Calculated properties

Formula & Symmetry & System & Method & Remark & Result \\
\hline
BaSrF2 & - & (11-20) film, about 9 Å thick (on the ordered crystal's own axes), with Mg for the outermost Ba & GGA-PBEsol & - & average distance from each atom to its closest neighbor 2.174 Å; distance between the outermost atomic planes 6.419 Å; first-neighbor distance from a substitutional site to the film's host atoms 1.942 Å \\
chromium selenide bromide (CrSeBr) & P3m1, #156 & - & DFT-LDA & without LO-TO splitting & ω$_{max}$(Γ) 302 cm-1 \\
ZnN$_6$ & C2, #5 & Mo substituting for Zn, 12.5% Mo & HSE & - & calculated widest band gap in the vicinity of the Fermi level 2.058 eV; calculated ε(lowest unoccupied) − ε(highest occupied) 2.058 eV; total magnetization of the cell 2 Bohr magnetons \\
TiAu2Sn & P4/mmm & neutral Sn-on-Au antisite, 32-atom cell, from the pure elements & GGA-PBEsol & - & ΔE$_f$ 0.0 eV \\
CdZn$_3$O$_4$ & Pm, #6 & Mg substituting for Zn (site 2 of 3), 1 in 12 & r²SCAN & - & lattice parameter along the a axis 5.360 Å; b lattice parameter 3.306 Å; unit cell dimension c 5.828 Å; mean dopant–neighbour distance over the 4 closest atoms 1.955 Å; change in average atomic volume -0.064 % \\
Mn6Rh5Pd & Cmmm & - & r²SCAN & - & lowest zone-centre optic mode frequency (negative when imaginary) 106.0 cm-1 \\
SrMnNiAs$_2$ (100) & I$\bar{4}$m2, #119 & 6.0 Å film & DFT-LDA & - & electronic DOS in a window of about ±0.2 eV centered on the Fermi energy 0.675 states/eV per atom; spin polarization ratio near the Fermi energy -16.40 %; highest spin magnetic moment among all atomic sites 2.981 Bohr magnetons \\
In$_7$FeSe$_8$ & Pm, #6 & middle pair & HISS & - & calculated widest band gap in the vicinity of the Fermi level 0.591 eV; calculated ε(lowest unoccupied) − ε(highest occupied) 0.104 eV; total magnetization of the cell 6 Bohr magnetons; highest spin magnetic moment among all atomic sites 3.456 Bohr magnetons \\
ScAlN$_2$ & Pm, #6 & - & r²SCAN & - & lattice parameter along the a axis 5.259 Å; b lattice parameter 3.034 Å; unit cell dimension c 7.407 Å \\
CaAuAl$_2$ & Cmcm, #63 & - & r2SCAN+SOC & - & electronic DOS in a window of about ±0.2 eV centered on the Fermi energy 0.293 states/eV per atom \\
zinc-blende indium arsenide & F$\bar{4}$3m, #216 & neutral vacancy on the As sublattice, 32-atom cell, In-rich & r²SCAN & - & ΔE$_f$ 2.3 eV \\
Sc$_2$GeTe$_4$ (001) & P$\bar{1}$, #2 & 6.4 Å film & HSE03+SOC & doubtful: it includes the strain energy of another functional's geometry & surface formation energy 0.6 J/m2 \\
Sc$_3$Cu$_2$Zn$_3$ & P$\bar{6}$2m, #189 & neutral He interstitial, 24-atom cell, from the pure elements & r²SCAN & - & ΔE$_f$ 1.5 eV \\
LaIr$_2$In$_2$ & I4/mmm, #139 & - & PET-MAD-S 1.6 (machine-learned potential) & - & lowest zone-centre optic mode frequency (negative when imaginary) 62.14 cm-1 \\
Cu2GaAl3 & P-4m2 & - & DFT-LDA & - & electronic DOS in a window of about ±0.4 eV centered on the Fermi energy 0.288 states/eV per atom \\
TiNbCSn & P$\bar{6}$m2, #187 & neutral vacancy on the Sn sublattice (next to 6 Sn and 6 Ti), 32-atom cell & r²SCAN & - & avg. 1NN radial relaxation around the defect (+ outward, − inward) -0.001 Å; largest displacement of a host atom 0.047 Å \\
PbFCl-type CeOCl & P4/nmm & (100) surface, 6.0 Å film & PBEsol+SOC & - & electronic DOS in a window of about ±0.2 eV centered on the Fermi energy 2.565 states/eV per atom; highest spin magnetic moment among all atomic sites 0.903 Bohr magnetons; largest single-atom μ$_{orb}$ (magnitude) 1.171 Bohr magnetons \\
HfTiW$_{14}$ & Cmmm, #65 & neutral vacancy on the W sublattice (site 2 of 6), 32-atom cell, from the pure elements & r2SCAN+SOC & doubtful: it includes the strain energy of another functional's geometry & ΔE$_f$ 4.3 eV \\
Pb4Zr3TiO12 & Cm & S substituting for O (site 2 of 7), 8.33% S & Hartree-Fock & - & calculated widest band gap in the vicinity of the Fermi level 9.676 eV; calculated ε(lowest unoccupied) − ε(highest occupied) 9.676 eV \\
Sr2Cu4ZnSi3 & C222 & - & r2SCAN+SOC & - & electronic DOS in a window of about ±0.4 eV centered on the Fermi energy 0.378 states/eV per atom \\
KH3Cu2P2O8F2 & C2/m & - & DD-RSH-CAM & - & calculated ε(lowest unoccupied) − ε(highest occupied) 8.199 eV; highest spin magnetic moment among all atomic sites 0.890 Bohr magnetons \\
TiCu$_2$Al (10$\bar{1}$0) & P6$_3$/mmc, #194 & 10.6 Å film & HSE & - & work function 3.7 eV \\
Li2RhO2F & P-3m1 & neutral Rh vacancy, 54-atom cell & DFT-LDA & - & total magnetization of the cell 2.999 Bohr magnetons; highest spin magnetic moment among all atomic sites 0.280 Bohr magnetons \\
Ga$_4$SiO$_8$ (001) & C2/m, #12 & 15.1 Å film & HSE & - & surface formation energy 1.5 J/m2 \\